Computed values

formula; symmetry; functional; Voigt–Reuss–Hill shear modulus [GPa]; E_VRH [GPa]; elastic tensor component C11 [GPa]; elastic tensor component C12 [GPa]; elastic tensor component C13 [GPa]; elastic tensor component C33 [GPa]
rhombohedral ErLaPAs; R3m, rhombohedral; SevenNet-0 (machine-learned potential); 35.06; 90.84; 118.2; 47.04; 56.07; 110.8